DFT results

| compound | system | functional | remark | result |
|---|---|---|---|---|
| Σ3 (112)[1-10] symmetric tilt grain boundary of CsCl-structured RuAl with substitutional Ag on Ru sites | areal solute density 4.59 atoms/nm² | LAK + Landauer transport | the same calculation in r2SCAN missed its lab check on pure metals' clean boundaries; the solute hardly binds there; the solute's site lies off the boundary plane; may not be converged | solute-induced increase in specific grain boundary resistance 0.315 fΩ m²; ASR (area-specific resistance) 1.01 fΩ m²; ⟨R⟩, average electron reflection probability 58.0 %; Landauer conductance per unit area 0.5732 ×10¹⁵ S/m² |
| C interstitial solute at the 86° (8 -9 1 5)/(4 -3 -1 -15) asymmetric GB in hcp-Ru | 84 sites prescreened with a machine-learned potential, this one at rank 62 from the most stable, 0.97 solute atoms per square nanometre | r2SCAN + Landauer transport | this method missed its lab check on pure metals' clean boundaries | solute-induced increase in specific grain boundary resistance 0.028 fΩ m²; ASR (area-specific resistance) 0.842 fΩ m²; R̄ (incident from (8 -9 1 5) grain) 55.1 %; R̄ (incident from (4 -3 -1 -15) grain) 60.9 %; Landauer conductance per unit area 0.6887 ×10¹⁵ S/m² |
| B interstitial at a (113) twin boundary in C54-phase TiSi₂ | solute loading 2.79 atoms nm⁻², a the shortest axis, c the longest | LAK + Landauer transport | the same calculation in r2SCAN missed its lab check on pure metals' clean boundaries; may not be converged | solute-induced increase in specific grain boundary resistance 0.010 fΩ m²; ASR (area-specific resistance) 1.67 fΩ m²; ⟨R⟩, average electron reflection probability 50.2 %; Landauer conductance per unit area 0.3009 ×10¹⁵ S/m² |
| interstitial O at the asymmetric 35.4° grain boundary (1 -4 1)/(-11 -4 5) (Σ27) in bcc Mo | site ranked 18 of 87 from the most stable by a learned potential, 0.79 solute atoms per nm² | r2SCAN + Landauer transport | this method missed its lab check on pure metals' clean boundaries; the solute changed the boundary's structure | solute-induced increase in specific grain boundary resistance 0.114 fΩ m²; ASR (area-specific resistance) 1.06 fΩ m²; R̄ (incident from (1 -4 1) grain) 56.7 %; R̄ (incident from (-11 -4 5) grain) 56.0 %; Landauer conductance per unit area 0.5323 ×10¹⁵ S/m² |